HSEsol predicts that AuSn2Sb (11-20) [#160] (4.1 Å thin film) has a work function φ of 4.83 eV.
rVV10 gives hexagonal close-packed Sn (11-20) (8.4 Å thin film) a work function φ of 4.18 eV. In experiments on Sn (I41/amd), the work function is 4.3 eV (clean surface).
BLYP gives Fe5PtPdNi3 (010) [#38] (7.2 Å thin film) a work function φ of 4.15 eV.
vdW-DF-cx predicts that Sb substituting for Nb (13-fold site) in a sheet of Nb2Se (1 in 16) (remark: doubtful) has a work function φ of 4.05 eV.
vdW-DF-cx predicts that Ti2Ni2Al (100) [#127] (10.1 Å thin film) has a work function φ of 3.44 eV.
r2SCAN predicts that Ni3Sb (100) [#139] (5.5 Å thin film) has a work function φ of 4.61 eV.
vdW-DF2 gives a film with its surfaces parallel to the (001) planes of TiTaSn (~7 Å thick, outermost Sn replaced by Sb) a work function φ of 4.10 eV.
BEEF-vdW predicts that YZn3 (001) [#62] (5.0 Å thin film) has a work function φ of 3.40 eV.
HSEsol gives NbSn2 (001) [#139] (18.5 Å thin film) a work function φ of 3.93 eV.
HISS predicts that Ta3Nb4Rh (110) [#123] (4.6 Å thin film) has a work function φ of 4.46 eV.
HSE06 gives the (10-10) surface of Mg5Cu [P-62m] (4.6 Å film) (remark: doubtful) a work function φ of 3.48 eV.
r2SCAN+SOC gives the (11-20) surface of V2GaC [P63/mmc] (4.4 Å film) a work function φ of 4.20 eV.
PBEsol gives La2Rh2Zn (001) [#15] (3.8 Å thin film) a work function φ of 2.86 eV.
HSE06 predicts that the (100) surface of RuRhCo [I4mm] (9.2 Å film) (remark: doubtful) has a work function φ of 4.47 eV.
PBEsol gives AgCuF3 (001) [#62] (5.5 Å thin film) (remark: doubtful) a work function φ of 6.23 eV.
optB88-vdW predicts that Sc4TiN5 (110) [#139] (8.8 Å thin film) has a work function φ of 2.99 eV.
HISS predicts that FeCoNi (001) [#62] (3.7 Å thin film) (remark: doubtful) has a work function φ of 3.55 eV.
r2SCAN predicts that a film with its surfaces parallel to the (110) planes of Zr8Sn (approximately 14 Å thick, {100} in cubic notation, with hafnium replacing the outermost zirconium) has a work function φ of 4.07 eV.
HSE06 gives V (001) [#223] (6.5 Å thin film) a work function φ of 4.35 eV. Measurements on V (bcc, Im-3m) find a work function of 4.3 eV (photoelectric emission).
HSE06 predicts that a film with its surfaces parallel to the (100) planes of BaAu3Ge (approximately 12 Å thick, indexed in the ordered unit cell, with Zn on the outermost Au sites) has a work function φ of 3.67 eV.
WC gives a film with its surfaces parallel to the (100) planes of Pd8SbTe2 (approximately 7 Å thick, indexed in the ordered unit cell, with Se on the outermost Te sites) a work function φ of 4.76 eV.
PBEsol gives a film with its surfaces parallel to the (10-11) planes of Ta2W3Mo2 (approximately 11 Å thick, indexed in the ordered unit cell, with Al on the outermost Ta sites) a work function φ of 4.40 eV.
v2-sregTM predicts that the (10-10) surface of Sc3AsS2 [P-3m1] (12.9 Å film) has a work function φ of 3.71 eV.
SOGGA predicts that Sc3GeTe2 (010) [#15] (18.1 Å thin film) has a work function φ of 3.59 eV.
r2SCAN+rVV10+SOC gives TaPtZn2 (110) [#99] (4.0 Å thin film) a work function φ of 4.49 eV.
mTASK gives the (11-20) surface of NiTe [R3m] (20.7 Å film) a work function φ of 4.35 eV.
r2SCAN gives the (010) surface of CuSn2As3 [Cc] (18.7 Å film) a work function φ of 4.58 eV.
LDA gives the (11-20) surface of CaScB4 [P6/mmm] (7.9 Å film) a work function φ of 3.50 eV.
HSE06 predicts that the (101) surface of Ti5PdSb2 [I4/mcm] (11.5 Å film) has a work function φ of 3.84 eV.
r2SCAN predicts that HfNb11 (010) [#65] (13.9 Å thin film) has a work function φ of 4.58 eV.
HSE06 gives a film with its surfaces parallel to the (110) planes of HfTiNbSn (~12 Å thick, outermost Sn replaced by Al) a work function φ of 4.41 eV.
r2SCAN predicts that Hf5Zn (110) [#123] (4.4 Å thin film) has a work function φ of 4.13 eV.